Calculated properties

ordered AlAs0.5P0.5 in P-4m2 by PW91 -> ΔE_mix vs. F-43m AlP and F-43m AlAs 7.528 meV per atom